Q: What does hybrid DFT (HSE06) give for the (010) surface of Cu2V2O7 (Fdd2) (15.2 Å film) (remark: not the ground state)?
A: The ionization energy is 7.8 eV.